| Compound | Symmetry | Method | Remark | Formation energy [eV/atom] |
|---|---|---|---|---|
| Hf<sub>4</sub>CN<sub>2</sub> | I-4m2 | LAK | doubtful: it includes the strain energy of another functional's geometry | -1.3 |